Calculated properties

Crystal, Space group, Case, Functional, "On-site force constant (stiffest axis, with all other atoms held) [eV/Å²]", "On-site force constant (middle axis, with all other atoms held) [eV/Å²]", "On-site force constant (softest axis, with all other atoms held) [eV/Å²]"
4H-silicon carbide, "P6₃mc, #186", "C-H pair (C_Si–Hᵢ), 4H polytype, charge +1, Cs symmetry, atom: the defect's C, with 3 C and 1 H as neighbours", r²SCAN, 29.1, 28.7, 19.1